Calculated properties

P-type transport in BaBi6O4(PO4)4 in P-1, #2 was studied in r2SCAN+SOC, where its 600 K Seebeck coefficient when doped to 1e+18 carriers per cubic centimeter equals 774 μV K⁻¹, its 600 K Seebeck coefficient when doped to 1e+19 carriers per cubic centimeter equals 576 μV K⁻¹, its 600 K Seebeck coefficient when doped to 1e+20 carriers per cubic centimeter equals 378 μV K⁻¹ and its 600 K Seebeck coefficient when doped to 1e+21 carriers per cubic centimeter equals 184 μV K⁻¹. Within r2SCAN+SOC, electrons in HfTiSe4 in P2/m (remark: The undoped crystal's own electrons and holes change the coefficient by 10 μV/K or more up to 10²⁰ per cm³ at 300 K, up to 10²⁰ at 600 K and up to 10²¹ at 900 K, and the second set's often at heavier doping and lower temperature too. Those values, of which some even have their sign reversed, hang on the overlap, and on giving electrons and holes the same relaxation time. r2SCAN can close a real gap. HSE06 gives these bands a gap of 0.27 eV) is found to have a 600 K Seebeck coefficient when doped to 1e+18 carriers per cubic centimeter of 13 μV K⁻¹, a 600 K Seebeck coefficient when doped to 1e+19 carriers per cubic centimeter of 5 μV K⁻¹, a 600 K Seebeck coefficient when doped to 1e+20 carriers per cubic centimeter of -61 μV K⁻¹ and a 600 K Seebeck coefficient when doped to 1e+21 carriers per cubic centimeter of -128 μV K⁻¹. Within r2SCAN+SOC, electrons in Ag2In2Se3S in C2 (remark: The undoped crystal's own electrons and holes change the coefficient by 10 μV/K or more up to 10¹⁸ per cm³ at 900 K, and the second set's often at heavier doping and lower temperature too. Those values hang on the gap, and on giving electrons and holes the same relaxation time. r2SCAN usually makes a gap too narrow. HSE06 gives these bands a gap of 1.15 eV) is found to have a 600 K Seebeck coefficient when doped to 1e+18 carriers per cubic centimeter of -300 μV K⁻¹, a 600 K Seebeck coefficient when doped to 1e+19 carriers per cubic centimeter of -132 μV K⁻¹ and a 600 K Seebeck coefficient when doped to 1e+20 carriers per cubic centimeter of -45 μV K⁻¹. Within HSE06+SOC, holes in Bi3(TeO6)(BO3) in P63 is found to have a 600 K Seebeck coefficient when doped to 1e+18 carriers per cubic centimeter of 691 μV K⁻¹, a 600 K Seebeck coefficient when doped to 1e+19 carriers per cubic centimeter of 493 μV K⁻¹, a 600 K Seebeck coefficient when doped to 1e+20 carriers per cubic centimeter of 299 μV K⁻¹ and a 600 K Seebeck coefficient when doped to 1e+21 carriers per cubic centimeter of 129 μV K⁻¹. Within HSE06+SOC, p-type transport in smithsonite (ZnCO3) is found to have a 600 K Seebeck coefficient when doped to 1e+18 carriers per cubic centimeter of 806 μV K⁻¹, a 600 K Seebeck coefficient when doped to 1e+19 carriers per cubic centimeter of 607 μV K⁻¹, a 600 K Seebeck coefficient when doped to 1e+20 carriers per cubic centimeter of 410 μV K⁻¹ and a 600 K Seebeck coefficient when doped to 1e+21 carriers per cubic centimeter of 215 μV K⁻¹. Within r2SCAN+SOC, n-type conduction in La2MgO4 in Cmce, #64 is found to have a 600 K Seebeck coefficient when doped to 1e+18 carriers per cubic centimeter of -592 μV K⁻¹, a 600 K Seebeck coefficient when doped to 1e+19 carriers per cubic centimeter of -394 μV K⁻¹, a 600 K Seebeck coefficient when doped to 1e+20 carriers per cubic centimeter of -203 μV K⁻¹ and a 600 K Seebeck coefficient when doped to 1e+21 carriers per cubic centimeter of -57 μV K⁻¹. Within r2SCAN+SOC, p-type transport in SrO2 in Pnma, #62 is found to have a 600 K Seebeck coefficient when doped to 1e+18 carriers per cubic centimeter of 802 μV K⁻¹, a 600 K Seebeck coefficient when doped to 1e+19 carriers per cubic centimeter of 603 μV K⁻¹, a 600 K Seebeck coefficient when doped to 1e+20 carriers per cubic centimeter of 406 μV K⁻¹ and a 600 K Seebeck coefficient when doped to 1e+21 carriers per cubic centimeter of 219 μV K⁻¹. Within r2SCAN+SOC, p-type transport in CaIr2Ge2 in I4/mmm, #139 (remark: The undoped crystal's own electrons and holes change the coefficient by 10 μV/K or more up to 10²¹ per cm³ at 300 K, up to 10²¹ at 600 K and up to 10²¹ at 900 K, and the second set's often at heavier doping and lower temperature too. Those values, of which some even have their sign reversed, hang on the overlap, and on giving electrons and holes the same relaxation time) is found to have a 600 K Seebeck coefficient when doped to 1e+18 carriers per cubic centimeter of -1 μV K⁻¹, a 600 K Seebeck coefficient when doped to 1e+19 carriers per cubic centimeter of -1 μV K⁻¹, a 600 K Seebeck coefficient when doped to 1e+20 carriers per cubic centimeter of -2 μV K⁻¹ and a 600 K Seebeck coefficient when doped to 1e+21 carriers per cubic centimeter of -2 μV K⁻¹. Within HSE06+SOC, n-type conduction in eitelite Na2Mg(CO3)2 is found to have a 600 K Seebeck coefficient when doped to 1e+18 carriers per cubic centimeter of -605 μV K⁻¹, a 600 K Seebeck coefficient when doped to 1e+19 carriers per cubic centimeter of -407 μV K⁻¹, a 600 K Seebeck coefficient when doped to 1e+20 carriers per cubic centimeter of -217 μV K⁻¹ and a 600 K Seebeck coefficient when doped to 1e+21 carriers per cubic centimeter of -73 μV K⁻¹. Electrons in Nb3Ru5B2 in P4/mbm was studied in r2SCAN+SOC (remark: The undoped crystal's own electrons and holes change the coefficient by 10 μV/K or more up to 10²¹ per cm³ at 300 K, up to 10²¹ at 600 K and up to 10²¹ at 900 K, and the second set's often at heavier doping and lower temperature too. Those values, of which some even have their sign reversed, hang on the overlap, and on giving electrons and holes the same relaxation time. r2SCAN can close a real gap), where its 600 K Seebeck coefficient when doped to 1e+18 carriers per cubic centimeter equals 8 μV K⁻¹, its 600 K Seebeck coefficient when doped to 1e+19 carriers per cubic centimeter equals 8 μV K⁻¹, its 600 K Seebeck coefficient when doped to 1e+20 carriers per cubic centimeter equals 7 μV K⁻¹ and its 600 K Seebeck coefficient when doped to 1e+21 carriers per cubic centimeter equals 3 μV K⁻¹. N-type conduction in perovskite BaHfS3 was studied in HSE06+SOC, where its 600 K Seebeck coefficient when doped to 1e+18 carriers per cubic centimeter equals -590 μV K⁻¹, its 600 K Seebeck coefficient when doped to 1e+19 carriers per cubic centimeter equals -396 μV K⁻¹, its 600 K Seebeck coefficient when doped to 1e+20 carriers per cubic centimeter equals -222 μV K⁻¹ and its 600 K Seebeck coefficient when doped to 1e+21 carriers per cubic centimeter equals -76 μV K⁻¹. Within r2SCAN+SOC, n-type conduction in LiPN2 in I-42d, #122 is found to have a 600 K Seebeck coefficient when doped to 1e+18 carriers per cubic centimeter of -480 μV K⁻¹, a 600 K Seebeck coefficient when doped to 1e+19 carriers per cubic centimeter of -285 μV K⁻¹ and a 600 K Seebeck coefficient when doped to 1e+20 carriers per cubic centimeter of -114 μV K⁻¹. Holes in Ba2TeSe2 in I4/mmm was studied in HSE06+SOC, where its 600 K Seebeck coefficient when doped to 1e+18 carriers per cubic centimeter equals 673 μV K⁻¹, its 600 K Seebeck coefficient when doped to 1e+19 carriers per cubic centimeter equals 476 μV K⁻¹, its 600 K Seebeck coefficient when doped to 1e+20 carriers per cubic centimeter equals 288 μV K⁻¹ and its 600 K Seebeck coefficient when doped to 1e+21 carriers per cubic centimeter equals 110 μV K⁻¹. Within HSE06+SOC, n-type conduction in CdInSbTe in R3m, #160 is found to have a 600 K Seebeck coefficient when doped to 1e+18 carriers per cubic centimeter of -215 μV K⁻¹ and a 600 K Seebeck coefficient when doped to 1e+19 carriers per cubic centimeter of -82 μV K⁻¹. P-type transport in RbVO2(SO4)·3H2O in P2_1, #4 was studied in r2SCAN+SOC (remark: The holes are so heavy that they may hop rather than move in bands, which the calculation assumes), where its 600 K Seebeck coefficient when doped to 1e+18 carriers per cubic centimeter equals 855 μV K⁻¹, its 600 K Seebeck coefficient when doped to 1e+19 carriers per cubic centimeter equals 657 μV K⁻¹, its 600 K Seebeck coefficient when doped to 1e+20 carriers per cubic centimeter equals 458 μV K⁻¹ and its 600 K Seebeck coefficient when doped to 1e+21 carriers per cubic centimeter equals 260 μV K⁻¹. N-type conduction in thortveitite-type Er2Si2O7 was studied in r2SCAN+SOC, where its 600 K Seebeck coefficient when doped to 1e+18 carriers per cubic centimeter equals -496 μV K⁻¹, its 600 K Seebeck coefficient when doped to 1e+19 carriers per cubic centimeter equals -300 μV K⁻¹ and its 600 K Seebeck coefficient when doped to 1e+20 carriers per cubic centimeter equals -126 μV K⁻¹. Within HSE06+SOC, p-type transport in Janus SnSeS in P3m1, #156 is found to have a 600 K Seebeck coefficient when doped to 1e+18 carriers per cubic centimeter of 679 μV K⁻¹, a 600 K Seebeck coefficient when doped to 1e+19 carriers per cubic centimeter of 482 μV K⁻¹, a 600 K Seebeck coefficient when doped to 1e+20 carriers per cubic centimeter of 292 μV K⁻¹ and a 600 K Seebeck coefficient when doped to 1e+21 carriers per cubic centimeter of 134 μV K⁻¹. P-type transport in HP2-SiS2 was studied in r2SCAN+SOC, where its 600 K Seebeck coefficient when doped to 1e+18 carriers per cubic centimeter equals 758 μV K⁻¹, its 600 K Seebeck coefficient when doped to 1e+19 carriers per cubic centimeter equals 559 μV K⁻¹, its 600 K Seebeck coefficient when doped to 1e+20 carriers per cubic centimeter equals 361 μV K⁻¹ and its 600 K Seebeck coefficient when doped to 1e+21 carriers per cubic centimeter equals 167 μV K⁻¹. Within r2SCAN+SOC, electrons in Ba3W2O9 in R-3m is found to have a 600 K Seebeck coefficient when doped to 1e+18 carriers per cubic centimeter of -628 μV K⁻¹, a 600 K Seebeck coefficient when doped to 1e+19 carriers per cubic centimeter of -430 μV K⁻¹, a 600 K Seebeck coefficient when doped to 1e+20 carriers per cubic centimeter of -240 μV K⁻¹ and a 600 K Seebeck coefficient when doped to 1e+21 carriers per cubic centimeter of -98 μV K⁻¹. P-type transport in CdTe in P6_422, #181 was studied in r2SCAN+SOC (remark: The undoped crystal's own electrons and holes change the coefficient by 10 μV/K or more up to 10¹⁹ per cm³ at 900 K, and the second set's often at heavier doping and lower temperature too. Those values hang on the gap, and on giving electrons and holes the same relaxation time. r2SCAN usually makes a gap too narrow. HSE06 gives these bands a gap of 0.81 eV), where its 600 K Seebeck coefficient when doped to 1e+18 carriers per cubic centimeter equals 552 μV K⁻¹, its 600 K Seebeck coefficient when doped to 1e+19 carriers per cubic centimeter equals 363 μV K⁻¹, its 600 K Seebeck coefficient when doped to 1e+20 carriers per cubic centimeter equals 173 μV K⁻¹ and its 600 K Seebeck coefficient when doped to 1e+21 carriers per cubic centimeter equals 44 μV K⁻¹. Within r2SCAN+SOC, holes in KTl in P63/mmc (remark: The undoped crystal's own electrons and holes change the coefficient by 10 μV/K or more up to 10²⁰ per cm³ at 300 K, up to 10²⁰ at 600 K and up to 10²⁰ at 900 K, and the second set's often at heavier doping and lower temperature too. Those values, of which some even have their sign reversed, hang on the overlap, and on giving electrons and holes the same relaxation time. r2SCAN can close a real gap. HSE06 gives these bands no gap) is found to have a 600 K Seebeck coefficient when doped to 1e+18 carriers per cubic centimeter of 11 μV K⁻¹, a 600 K Seebeck coefficient when doped to 1e+19 carriers per cubic centimeter of 22 μV K⁻¹, a 600 K Seebeck coefficient when doped to 1e+20 carriers per cubic centimeter of 98 μV K⁻¹ and a 600 K Seebeck coefficient when doped to 1e+21 carriers per cubic centimeter of 79 μV K⁻¹. N-type conduction in NaGaH3BP2O10 in C2/c, #15 was studied in r2SCAN+SOC, where its 600 K Seebeck coefficient when doped to 1e+18 carriers per cubic centimeter equals -499 μV K⁻¹, its 600 K Seebeck coefficient when doped to 1e+19 carriers per cubic centimeter equals -304 μV K⁻¹ and its 600 K Seebeck coefficient when doped to 1e+20 carriers per cubic centimeter equals -129 μV K⁻¹. N-type conduction in Ge2O3 in R-3, #148 was studied in HSE06+SOC, where its 600 K Seebeck coefficient when doped to 1e+18 carriers per cubic centimeter equals -739 μV K⁻¹, its 600 K Seebeck coefficient when doped to 1e+19 carriers per cubic centimeter equals -541 μV K⁻¹, its 600 K Seebeck coefficient when doped to 1e+20 carriers per cubic centimeter equals -342 μV K⁻¹ and its 600 K Seebeck coefficient when doped to 1e+21 carriers per cubic centimeter equals -146 μV K⁻¹. N-type conduction in RbCu2TaTe4 in Ama2, #40 was studied in HSE06+SOC, where its 600 K Seebeck coefficient when doped to 1e+18 carriers per cubic centimeter equals -718 μV K⁻¹, its 600 K Seebeck coefficient when doped to 1e+19 carriers per cubic centimeter equals -520 μV K⁻¹, its 600 K Seebeck coefficient when doped to 1e+20 carriers per cubic centimeter equals -325 μV K⁻¹ and its 600 K Seebeck coefficient when doped to 1e+21 carriers per cubic centimeter equals -138 μV K⁻¹.